Simulation summary

formula & symmetry & theory & net magnetic moment μ [μB/atom] \\
\hline
orthorhombic Fe(N$_{2}$H$_{4}$)(PO$_{4}$) & Pccn, no. 56 & r²SCAN & 0.00 \\